r²SCAN gives an O atom (bonded to 2 In and 1 Zn; 3.17 Å from the defect) at an O vacancy (charge 0; the missing O was bonded to 1 In, 1 Ga and 1 Zn; nearest metals In at 1.4 Å, Ga at 1.4 Å, Zn at 2.6 Å, Zn at 3.4 Å and Zn at 3.5 Å) in InGaZnO4 (amorphous, low density, 5.24 g/cm³) (remark: not checked against measurements; a learned potential made the glass; with the core hole its sign may differ) an O 1s binding energy shift without final-state effects, relative to the O average in the defect-free film of -0.21 eV and an O 1s binding energy shift without final-state effects, relative to the same atom in the absence of the defect of -0.01 eV.